- In4Sn3Pb (space group I-42m, no. 121), Pb-site As (AsPb), 1 in 4: DFT-PBEsol mean density of states in a window of roughly ±0.4 eV centred on EF 0.517 states/eV per atom
- HgZnSSe (space group R3m, no. 160), (11-20) surface plane, 8.1 Å film: DFT-PBEsol γ_surf 0.3 J/m2
- sphalerite zinc(II) selenide: HSE06@PBE theoretical widest band gap in the vicinity of the Fermi level 2.108 eV, theoretical energy separation between the highest filled and lowest empty states 2.108 eV [experimental value: band gap = 2.82 eV (zincblende, direct)]
- ScTlSe2 (space group R-3m, no. 166), (11-20) surface plane, 5.9 Å film: LAK (remark: doubtful: it includes the strain energy of another functional's geometry) γ_surf 0.6 J/m2